DFT results

Li2TaNbO6 [R3], +3% biaxial strain in the (0001) plane / PET-MAD-S 1.6 (machine-learned potential) / energy relative to the unstrained structure: 19.75 meV atom⁻¹ / average in-plane normal stress (+ tensile, − compressive): 9.168 GPa
AlSr3As3 [Cmce], -1.5% uniaxial strain along [100] / PET-OMAD-S (machine-learned potential) / energy relative to the unstrained structure: 1.416 meV atom⁻¹ / uniaxial stress (tension positive): -1.097 GPa